DFT results

At the DFT-r2SCAN level, KCoC4O4 (space group C2/c, #15) shows a distance to the next valence band of 0.00 eV.

According to r²SCAN+rVV10, C14H4N2O8Pb2 (space group C2/c) has a distance to the next valence band of 0.00 eV.

At the r²SCAN+rVV10 level, C12H13NO3 (space group P2_1, #4) shows a distance to the next valence band of 0.00 eV.

According to DFT-r2SCAN, Li2CaCdCl6 (space group R3, #146) has a distance to the next valence band of 0.00 eV.

According to r²SCAN+rVV10, K5AuO2Br2 (space group Pbam) has a distance to the next valence band of 0.00 eV.

According to r²SCAN+rVV10, C14H13N5O5S (space group P-1, #2) has a distance to the next valence band of 0.34 eV.

At the r²SCAN+rVV10 level, Rb2CeCl6 (space group P-3m1) shows a distance to the next valence band of 0.03 eV.

According to DFT-r2SCAN, delafossite copper gallium oxide (space group R-3m, #166) has a distance to the next valence band of 0.71 eV.

At the DFT-r2SCAN level, Na4ZnPd3O8 (space group C2/m, #12) shows a distance to the next valence band of 0.54 eV.

At the r²SCAN+rVV10 level, C10H4Cl5NO2S (space group P-1, #2) shows a distance to the next valence band of 0.01 eV.

According to r²SCAN+rVV10, C7H7N3O2 (space group Pc) has a distance to the next valence band of 0.00 eV.

At the r²SCAN+rVV10 level, CsTlSc2Br8 (space group R-3, #148) shows a distance to the next valence band of 0.30 eV.

At the DFT-r2SCAN level, MgAs4 (space group P21/c) shows a distance to the next valence band of 0.69 eV.

According to r²SCAN+rVV10, TlSbTeSe (space group R3m, #160) has a distance to the next valence band of 1.48 eV.

According to r²SCAN+rVV10, LaYO2I2 (space group P4mm, #99) has a distance to the next valence band of 0.00 eV.

According to r²SCAN+rVV10, Ca2Zn2Sb3 (space group C2/m, #12) has a distance to the next valence band of 0.18 eV.

At the DFT-r2SCAN level, CaThV2O8 (space group I-4m2) shows a distance to the next valence band of 0.02 eV.

According to DFT-r2SCAN, ilmenite sodium antimonate (space group R-3, #148) has a distance to the next valence band of 0.00 eV.

According to DFT-r2SCAN, B2TeO6 (space group P2_1/c, #14) has a distance to the next valence band of 0.00 eV.

At the r²SCAN+rVV10 level, Sr2TbPaP4 (space group P2/m) shows a distance to the next valence band of 0.08 eV.

At the DFT-r2SCAN level, SrCaO2 (space group R-3m) shows a distance to the next valence band of 0.00 eV.

According to DFT-r2SCAN, Li5TcN4 (space group Pmmn, #59) has a distance to the next valence band of 0.00 eV.

According to r²SCAN+rVV10, C6H14N2 (space group P2_1/c, #14) has a distance to the next valence band of 0.00 eV.

At the DFT-r2SCAN level, NaSrB5O9 (space group P21/c) shows a distance to the next valence band of 0.00 eV.

According to r²SCAN+rVV10, K4V2S7 (space group C2/m) has a distance to the next valence band of 0.26 eV.

At the r²SCAN+rVV10 level, RbPb3Br7 (space group C2/m) shows a distance to the next valence band of 0.11 eV.

At the r²SCAN+rVV10 level, elpasolite Cs2NaYBr6 (space group Fm-3m) shows a distance to the next valence band of 0.00 eV.

At the DFT-r2SCAN level, Tb2Hf2O5S2 (space group I4/mmm, #139) shows a distance to the next valence band of 0.00 eV.

According to r²SCAN+rVV10, YAs3S6 (space group P21/m) has a distance to the next valence band of 0.27 eV.

At the DFT-r2SCAN level, Sr2Ge3O8 (space group P2_1/c, #14) shows a distance to the next valence band of 0.00 eV.

According to r²SCAN+rVV10, NaTl2PaS4 (space group P2/m, #10) has a distance to the next valence band of 0.71 eV.

According to r²SCAN+rVV10, LiCd2AlTe4 (space group I-4, #82) has a distance to the next valence band of 0.00 eV.